Calculated properties

PET-MAD-S 1.6 (machine-learned potential) gives a neutral C interstitial in Hf3GaN2 (P63/mmc) (48-atom cell, from the pure elements) a defect formation enthalpy ΔH_f of 1.37 eV.

r2SCAN+SOC predicts that a V(Cu)⁰ center (next to 8 Al and 3 Pt) in Al₆Cu₂NiPt (P3m1, no. 156) (30-atom cell, μ_i = μ_i(pure element)) has a defect formation enthalpy ΔH_f of 0.79 eV.

hybrid DFT (HSE06) predicts that a Mg(Pb)⁰ center (site 1 of 3) in MgPb₃S₃Se (R3m, no. 160) (32-atom cell, μ_i = μ_i(pure element)) (remark: doubtful: it includes the strain energy of another functional's geometry) has a defect formation enthalpy ΔH_f of -1.50 eV.

SevenNet-0 (machine-learned potential) gives a V(Si)⁰ center in ordered Ge₀.₅Si₀.₅O₂ (P4̄2₁m, no. 113) (24-atom cell, μ_i = μ_i(pure element)) a defect formation enthalpy ΔH_f of 14.34 eV.